Simulation summary

compound, space group, functional, result
FrEuI₃, "Cmcm, no. 63", r²SCAN+rVV10 shifted to the HSE06 gap, threshold energy for direct absorption of 1 per micrometer 3.23 eV; calculated absorption onset energy minus bandgap 0.07 eV; threshold energy for direct absorption of 10 per micrometer 6.73 eV; α_dir(589 nm) 0.00 per μm; maximum theoretical PV efficiency for a 0.5-micrometer-thick absorber (direct absorption only) 2.6 %
KCaAsI6, P312, r²SCAN+rVV10 shifted to the HSE06 gap, long-wavelength refractive index 2.24; electronic dielectric constant 5.00; 589 nm refractive index 2.44; double refraction at long wavelengths 0.028; birefringence at a wavelength of 589 nm 0.048; Abbe number 7.3
Co4Si5, P21/m, r2SCAN, minimum cobalt–silicon bond distance d_min 2.18 Å
Cs2SnP2, Ibam, r²SCAN+rVV10, conduction-band effective mass along c 0.47 m_e; electron effective mass along the b axis 2.3 m_e; a-axis electron effective mass 3.0 m_e
Ca4Te2SeS, P2/m, r²SCAN+rVV10, effective mass of electrons at an angle of 9° to [101̄] 0.39 m_e; electron effective mass along the b axis 0.42 m_e; effective mass of electrons at an angle of 9° to [101] 0.43 m_e
Ir₅Sn₆Bi, "I4mm, no. 107", r2SCAN, average volume per atom 20 A^3/atom
SrAgAu2In, I-4m2, r2SCAN, "ħω_p (intraband, unscreened) 5.40 eV; lowest of the three principal unscreened plasma energies 5.01 eV; LSPR quality factor −ε′/ε″ (λ = 633 nm) 1.4; solar absorptance of an opaque sample 29 %; VLT (10 nm film) 38 %; bandwidth of hyperbolic dispersion 0.00 eV"
C₁₄H₁₃NO₅, "P1̄, no. 2", r²SCAN+rVV10, minimum hydrogen–oxygen bond distance d_min 0.98 Å; minimum carbon–hydrogen bond distance d_min 1.08 Å; minimum oxygen–nitrogen bond distance d_min 1.23 Å; minimum carbon–oxygen bond distance d_min 1.24 Å; minimum C–C interatomic distance 1.34 Å
TlTa₃O₆(SeO₃)₂, "P3̄m1, no. 164", r2SCAN, modulus of rigidity (G) 26.6 GPa; Young's modulus 70.1 GPa; Poisson's coefficient ν 0.32; density 6.71 g/cc; bulk modulus under hydrostatic loading 45.2 GPa; universal anisotropy 9.4
CsNaH₂, "P4/nmm, no. 129", r2SCAN, Vzz(Cs) 3.55 ×10²¹ V/m²; Cs quadrupolar asymmetry parameter ηQ 0.00; absolute value of eQV_zz/h at the cesium nucleus 0.295 MHz; highest Cs NQR frequency 0.063 MHz; Vzz(Na) 0.31 ×10²¹ V/m²; Na quadrupolar asymmetry parameter ηQ 0.00
Tl₂VCl₄, "I4/mmm, no. 139", r²SCAN+U+rVV10, energy above hull (E_hull) 26 meV atom⁻¹; density 5.28 g/cc; formation energy per atom including spin-orbit coupling -1.293 eV atom⁻¹
Y5Cu2Bi, I4/mcm, r2SCAN, 400–700 nm absorption cross section per volume of a sphere in water in the small-particle limit 23 μm²/μm³; 700–1350 nm absorption cross section per volume of a sphere in water in the small-particle limit 6.7 μm²/μm³
Na₂Ca₃PuS₆, "C2/m, no. 12", r²SCAN shifted to the HSE06 gap, refractive index at 589 nm at 13° to the c axis 2.35; refractive index for 589 nm light polarised parallel to the b-axis 2.34; index of refraction at 33° to the a-axis for a wavelength of 589 nm 2.37
Bi₂MnGaO₆, "P1, no. 1", r²SCAN+U, enthalpy of formation -1.7 eV atom⁻¹
Cu3AsSe2S2, C2, r2SCAN, average Bader charge of Cu 0.51 e; average Bader charge of As 0.76 e; average Bader charge of Se -0.47 e; average Bader charge of S -0.67 e
Rb4Ce3ScSe8, R-3m, r²SCAN+rVV10, magnetic moment per atom 0.2 Bohr magnetons per atom